Simulation summary

Crystal & System & Functional & Remark & Arrhenius E_a of the reaction from the adsorbed state at 250 °C [eV] & log10 of the first-order rate constant for reaction of the adsorbed species, in s⁻¹, at 250 °C & log10 of the reverse rate constant in s⁻¹ at 250 °C & log10 of the reaction probability at 250 °C \\
\hline
OH-terminated amorphous SiO2 (4.1 OH nm⁻²) & reaction [C2H3O2]* + Zr(NMe2)4 → NMe2* + [C2H3O2]Zr(NMe2)3 (Zr(NMe2)4 = tetrakis(dimethylamido)zirconium) at a full inhibitor layer of acetic acid (bound by AcOH + OH* → C2H3O2* + H2O; 3.4 per nm²), A = 1.45 nm², P = 10 Pa & transition-state theory on optB88-vdW//r2SCAN+rVV10 & not checked against measurements; from a constrained structure, not a true saddle; one patch of a glass that a learned potential made; the slab has a lower form; with estimated vibrations & 0.31 & 10.1 & 5.2 & -0.8 \\